Computed values

Task: estimate the r²SCAN+rVV10 result for KTaO3 perovskite (biaxially strained (001) film, ε = -3%, space group P4mm, pseudo-cubic frame with a ≤ b) (remark: not checked against measurements; functionals give different space groups; the soft mode is very sensitive to the pseudopotentials).
Answer: point-charge polarization with formal ionic charges 27.9 μC/cm2

Q: What does r²SCAN+rVV10 give for a (100) superlattice of rutile TiO2 and ZrO2 (1 and 1 cation planes in turn, stress-free, space group Cmc21, the ideal rutile cell's axes) (remark: not checked against measurements; the cell is polar, so this may be a frozen ferroelectric's response; undoped rutile TiO2 comes out much too soft)?
A: The point-charge polarization with formal ionic charges is 22.5 μC/cm2.

Q: What does r²SCAN+rVV10 give for Ruddlesden-Popper Sr3Ti2O7 ((001) film clamped to the lattice of SrMoO3, space group Fmm2, the ideal Ruddlesden-Popper cell's axes a ≤ b) (remark: not checked against measurements; functionals give different space groups; the cell is polar, so this may be a frozen ferroelectric's response)?
A: The point-charge polarization with formal ionic charges is 11.3 μC/cm2.

Q: What does DFT (LDA) give for the 4-formula-unit SrTiO3 perovskite supercell with 1 C substituted for Ti (stress-free, space group P1, pseudocubic axes a ≤ b ≤ c) (remark: not checked against measurements; the cell is polar, so this may be a frozen ferroelectric's response; omits the quantum motion that keeps real SrTiO3 non-polar; includes local shifts around the defects)?
A: The point-charge polarization with formal ionic charges is 54.7 μC/cm2.